r2SCAN+rVV10 gives BiCu₃O₂(SeO₃)₂I (No. 59) (temp. 300 K) a median speed (heat carriers along the best direction) of 1.6 km/s and a median lifetime (heat carriers along the best direction) of 11 ps. r2SCAN predicts that La₂CuAlS₅ (No. 36) (temp. 300 K) has a median speed (heat carriers along the worst direction) of 2.1 km/s and a median lifetime (heat carriers along the worst direction) of 18 ps.